DFT results

r²SCAN run on Tl2CuAsCl6 (Fm-3m) finished: volume = 25 Å3/atom
r2SCAN+U run on K2PuSnBr8 (P2/m) finished: nearest-neighbour Sn–Br distance = 2.71 Å, nearest-neighbour Pu–Br distance = 2.82 Å, nearest-neighbour K–Br distance = 3.18 Å
r2SCAN+rVV10 run on Cs3Ce2DyS6 (C2/m) finished: magnetic moment at the cerium sites with the 4f moments of dysprosium omitted = 0.99 μ_B
r²SCAN run on antiperovskite Lu3AlC finished: theoretical band gap = 0.0 eV